DFT results

compound	space group	theory	remark	energy of mixing from Nb3WO8 and Ta3WO8 in the C2/m structure [meV/atom]
TaNb2WO8	P-1, no. 2	LDA	doubtful: it includes the strain energy of another functional's geometry	-1.111